Simulation summary

* NiTa4S8 in P63/mmc: r2SCAN (remark: metallic, and in good metals electrons carry most of the heat) bulk over shear modulus 1.39, longitudinal sound speed 4.70 km/s, transverse sound speed 2.85 km/s, mean sound speed 3.15 km/s, Debye temperature 359 K, minimum lattice thermal conductivity 0.85 W/(m K)
* Zn2NBr in Pnma: r2SCAN volume 18 Å³/atom
* CdReO4F in C2/m: r2SCAN electrons per atom (filled shells, Cd 4d) 9.9, band centre from the valence band top (filled shells, Cd 4d) -5.26 eV, electrons per atom (filled shells, Re 5d) 3.8, band centre from the valence band top (filled shells, Re 5d) -4.40 eV, electrons per atom (filled shells, O 2p) 4.8, band centre from the valence band top (filled shells, O 2p) -2.29 eV
* Rh2S2BrCl in Cm: r²SCAN+rVV10 shifted to the HSE06 gap calculated onset above band gap 0.29 eV, onset of direct absorption at 10 per μm 2.64 eV, direct absorption at 589 nm 0.56 per μm, efficiency of an ideal solar cell 0.5 μm thick by direct absorption 17.9 %
* HoFe4Al8 in I4/mmm: r2SCAN permittivity at 633 nm (ε1) 0.07, permittivity at 633 nm (ε2) 18
* HfTi2 in P6/mmm: r2SCAN quadrupole coupling size (Ti) 1.07 MHz, highest NQR line (Ti) 0.229 MHz
* La2MgAg4Al3 in P-4m2: r2SCAN electrons per atom (filled shells, La 5d) 2.2, band centre from the Fermi level (filled shells, La 5d) -1.82 eV, electrons per atom (filled shells, La 4f) 0.1, band centre from the Fermi level (filled shells, La 4f) -1.50 eV, electrons per atom (filled shells, Ag 4d) 9.7, band centre from the Fermi level (filled shells, Ag 4d) -5.38 eV
* Ba(AsF6)2 in P-1: r²SCAN+rVV10 hole density of states mass 22 m_e, effective density of valence states at 300 K 2.7e+21 per cm³, distance to the next valence band 0.00 eV
* Co8RhS8 in Fm-3m: r2SCAN unscreened plasma energy of free electrons 2.00 eV, lowest plasmon 4.74 eV, width of clear window above plasmon 0.00 eV, sunlight absorbed by an opaque piece 44 %, daylight through a 10 nm film 17 %, mean interband ε2 from 800 to 2500 nm 33
* Ba2ZnSbO6 in R-3m: r²SCAN + SOC magnetic anisotropy constant 0.0043 MJ/m³, magnetic anisotropy energy 0.0078 meV per magnetic atom
* Bi2Sb2Po3Se3 in R3m: r²SCAN+rVV10 calculated band gap 0.3 eV
* CaAuSi in Imm2: r2SCAN (remark: metallic, and in good metals electrons carry most of the heat) bulk over shear modulus 1.65, longitudinal sound speed 4.55 km/s, transverse sound speed 2.63 km/s, mean sound speed 2.92 km/s, Debye temperature 320 K, minimum lattice thermal conductivity 0.74 W/(m K)